We ran LDA on ZrScAg3Hg3 in Pm (remark: doubtful: it includes the strain energy of another functional's geometry) and found that its alloy formation enthalpy from the P-6m2 parent compounds ZrScHg6 and ZrScAg6 is -32.80 meV/atom.